compound; functional; remark; compensating charge density (log10 of the value in cm⁻³)
aluminum-doped germanium grown at 600 °C with a dopant concentration of 10^20.2 cm⁻³; r²SCAN; an upper limit; 12